Computed values

Formula  Symmetry  System  Functional  Remark  ¹⁷O Fermi contact term [MHz]  A<sub>dip</sub>(¹⁷O) (A∥ = A<sub>iso</sub> + 2A_dip) [MHz]
α-quartz SiO<sub>2</sub>  P3<sub>2</sub>21, No. 154  zirconium dopant on a silicon site adjacent to a silicon-site vacancy, charge -1, spin 1/2, about C1 symmetry, nucleus: O with 1 Si at 1.59 Å and 1 Zr at 2.10 Å, part of the defect, 2.66 Å from the atom with the most spin  r²SCAN on HSE06 geometries  in a test radical the isotropic part was over 25% off the all-electron value  -9.71  -6.57
baddeleyite-type HfO<sub>2</sub>  -  iron dopant on a hafnium site, charge -1, spin 5/2, about C1 symmetry, nucleus: O with 3 Hf at 2.11 to 2.23 Å and 1 Fe at 2.20 Å, 2.2 Å from the atom with the most spin  r²SCAN on HSE06 geometries  in a test radical the isotropic part was over 25% off the all-electron value  -8.90  -2.75